Calculated properties

At the r2SCAN level, neutral H at an interstitial site in AlZr3O (Cmcm) (relative to the pure elements, supercell of 30 atoms) shows an E_f of -0.62 eV.
According to HSE06, a neutral Al antisite on the In site in Al3InAsSb3 (Amm2) (relative to the pure elements, supercell of 32 atoms) (remark: doubtful: it includes the strain energy of another functional's geometry) has an E_f of -0.18 eV.
At the rMS-RPBEl level, neutral interstitial La in Sn7Ru2La3 (P2/m) (relative to the pure elements, supercell of 24 atoms) (remark: doubtful: it includes the strain energy of another functional's geometry) shows an E_f of 2.68 eV.
At the r2SCAN level, a neutral Se interstitial in Ca4MgSe5 (R-3m) (40-atom cell, from the pure elements) shows an E_f of 1.96 eV.
According to AM05, a neutral Nb antisite on the Pd site in PdPtRhNb (I-4m2) (relative to the pure elements, supercell of 32 atoms) (remark: doubtful: it includes the strain energy of another functional's geometry) has an E_f of -0.21 eV.
According to r2SCAN, neutral Ne at an interstitial site in ScAsO3 (R3m) (relative to the pure elements, supercell of 35 atoms) has an E_f of 0.74 eV.
According to MACE-MPA-0+D3(BJ) (machine-learned potential), a neutral Na-site vacancy in AgY2NaSe4 (P2/m) (relative to the pure elements, supercell of 32 atoms) has an E_f of 2.31 eV.
At the PET-OMat-S (machine-learned potential) level, a neutral W antisite on the Zn site in ZnWNb6 (I4/mmm) (relative to the pure elements, supercell of 32 atoms) shows an E_f of -0.52 eV.
According to PBEsol, a neutral Zn-site vacancy (site 2 of 2) in Zn6NiMn (P4/mmm) (relative to the pure elements, supercell of 32 atoms) has an E_f of 1.18 eV.
At the HSE06 level, a neutral Te-site vacancy (site 5 of 5) in Zn6SeTe5 (Cm) (relative to the pure elements, supercell of 36 atoms) (remark: doubtful: it includes the strain energy of another functional's geometry) shows an E_f of 3.23 eV.
At the optB88-vdW level, a neutral Sn vacancy (site 1 of 3) in Sn3Ge4C (P3m1) (32-atom cell, from the pure elements) (remark: doubtful: it includes the strain energy of another functional's geometry) shows an E_f of 0.26 eV.
At the PBEsol level, a neutral Au-site vacancy (next to 3 Ag, 1 Au and 8 Pd) in AgAu2Pd4 (P1) (relative to the pure elements, supercell of 28 atoms) shows an E_f of 1.71 eV.
According to r2SCAN, a neutral Ni-site vacancy in Ni4ScLa (F-43m) (relative to the pure elements, supercell of 24 atoms) has an E_f of 1.61 eV.
According to r²SCAN+SOC, a neutral Ti-site vacancy in Al2Mo2Ti (P4/mbm) (relative to the pure elements, supercell of 30 atoms) has an E_f of 3.38 eV.
According to r2SCAN, a neutral Zr antisite on the In site in In2Cu3PdZr2 (P-4m2) (relative to the pure elements, supercell of 32 atoms) has an E_f of 1.24 eV.
At the r²SCAN+rVV10 level, neutral interstitial Fr in MnFrO6At (P312) (relative to the pure elements, supercell of 27 atoms) (remark: not the ground state; doubtful: it includes the strain energy of another functional's geometry) shows an E_f of -2.60 eV.